{"formula": "an adatom of N on free-standing monolayer 1T-PtS2", "xc": "HSE06", "remark": "the same atoms are lower as another defect; such sites, shapes and spins missed their lab check", "nearest-neighbor N–S distance in charge state +1 [angstrom]": 1.54, "h_N above the outer atomic plane (q = +1) [angstrom]": 0.15, "Bader charge on N (q = +1) [e]": -1.14, "N_↑ − N_↓ (q = 0) [μ_B]": 1, "nearest-neighbor N–S distance in charge state 0 [angstrom]": 1.57, "h_N above the outer atomic plane (q = 0) [angstrom]": 0.45}
{"formula": "sphalerite (zinc sulfide)", "case": "N interstitial defect (N_i)", "xc": "DD-RSH-CAM", "shortest N–S bond length, q = +1 [angstrom]": 1.55, "shortest N–S bond length, q = 0 [angstrom]": 1.65, "shortest N–S bond length, q = -1 [angstrom]": 1.68}